DFT results

We ran PET-OMat-S (machine-learned potential) on monoclinic Ga5AlP6 (space group Pm, no. 6) (-1.5% biaxial strain in the (001) plane) and found that its energy relative to the unstrained cell is 5.388 meV/atom and its mean in-plane stress, positive in tension is -2.813 GPa.
We ran GGA-PBE on RhCuAl2 (space group P4/mmm) and found that its lowest optical phonon at the zone centre (negative if imaginary) is 125.8 cm⁻¹.
When monoclinic In2AlGaO6 (space group Cm, no. 8) (+1.5% biaxial strain in the (001) plane) is calculated with GGA-PBEsol, the energy relative to the unstrained cell is 4.487 meV/atom and the mean in-plane stress, positive in tension is 4.174 GPa.
We ran GGA-PBEsol on trigonal CdZnO2 (space group P3m1, no. 156) and found that its formation energy is -1.21 eV/atom.